DFT results

compound, system, theory, remark, result
gas-phase reaction CoCp(CO)(thf) → CoCp(thf) + CO, thf: tetrahydrofuran, a collision-limit estimate on ωB97M-V//PBE0-D3(BJ), not checked against measurements; the functionals disagree widely; a ground state's spin is unsure, log10 of the upper limit to the high-pressure-limit rate constant (s⁻¹) at 200 °C 5.3; log10 of the upper limit to the high-pressure-limit rate constant (s⁻¹) at 300 °C 7.5; log10 of the upper limit to the high-pressure-limit rate constant (s⁻¹) at 400 °C 9.1
alpha-alumina, Ta on the Al site, HSE06, -, "zero-phonon line for hole capture in charge state +1 4.41 eV; Franck–Condon shift for hole capture at charge +1 1.16 eV; average vibrational quantum for hole capture by a center of charge +1 93 meV; HR factor S, lower limit (h⁺ capture, charge state +1) 12.4; classical activation barrier to radiationless hole capture at a centre of charge +1 2.30 eV; emission peak energy for radiative hole capture in charge state +1 3.26 eV"
reaction CH3C(C)C(CH3)CO* + O* → CH2C(C)C(CH3)CO* + OH* on the Ru(10-15) surface, -, harmonic transition-state theory on RPBE//rev-vdW-DF2, -, "log10 of the forward rate constant in site⁻¹ s⁻¹ at 200 °C and unit coverages 0.6; log10 of the forward rate constant in site⁻¹ s⁻¹ at 300 °C and unit coverages 2.7; log10 of the forward rate constant in site⁻¹ s⁻¹ at 400 °C and unit coverages 4.2; log10(k_rev/s⁻¹) at 300 °C, per site at unit coverages 2.0"
In-Zn-O in the amorphous phase (In:Zn at. ratio 1:1), "O atom (bonded to 1 In and 3 Zn; 3.93 Å from the defect) at an O vacancy holding two H (charge 0; as two H on metals; the missing O was bonded to 3 In and 1 Zn; nearest metals Zn at 1.9 Å, In at 2.1 Å, In at 2.2 Å, In at 2.7 Å and Zn at 3.2 Å)", HSE06 on r²SCAN geometries, "such values missed their lab check; a learned potential made the glass; the sign means little, as η is near 1", ¹⁷O QCC (C_Q) 2.72 MHz
clean tetragonal SrTiO3(001) with SrO as the outermost layer, "etch step CH3F(g) → CH3 (on 1 O) + F (on 2 Sr) (CH3F breaking its C-F bond), 1.21 nm² slab cell", ωB97M-V//r²SCAN+rVV10, not checked against measurements, energy of adsorption before the reaction step (negative if bound) -0.44 eV; reaction energy from the separated reactants to the product -1.67 eV
4H-silicon carbide, "Ge on the Si site, at the 2b position with 4 carbon neighbors averaging 1.89 Å away, atoms exchanged with the elements in their pure form", rev-vdW-DF2 with HSE06 band edges, not checked against measurements, formation energy (EF = Eg/2) 1.44 eV; most stable charge state with the Fermi level at midgap 0.00 e
CH2CH adsorbed on Al-terminated γ-TiAl(110), -, rev-vdW-DF2, this method missed its lab check, "E_f (vs. CH4(g), H2(g)) 1.89 eV"
"MgCp2 adsorbed on TiN(111), with a full layer of O in the places of the next N, and H on one O in three", "molecular adsorption, coverage 1.08 nm⁻²", r²SCAN+rVV10, not checked against measurements; an idealized termination, ΔE_ads (negative means binding) -0.75 eV